hybrid DFT (HSE06) run on wurtzite BP [P63mc], +2.25% biaxial strain in the (11-20) plane, other dimensions held finished: wavenumber of the lowest-lying optical phonon at the Brillouin zone centre (negative if imaginary) = 226.3 cm-1
PET-OMat-S (machine-learned potential) run on TiZnBi intermetallic [I4/mmm, #139], shear strain of +1.8% between the [110] and [001] directions (remark: without LO-TO splitting) finished: ω_max(Γ) = 236 cm-1